| formula | case | functional | remark | mixing energy relative to isostructural BiSb3Te6 and BiSb3Se6 sheets [meV atom⁻¹] |
|---|---|---|---|---|
| BiSb3Te2Se4 | ultrathin sheet | revPBE | doubtful: it includes the strain energy of another functional's geometry | 14.96 |
| BiSb3Te5Se | sheet | revPBE | doubtful: it includes the strain energy of another functional's geometry | 9.707 |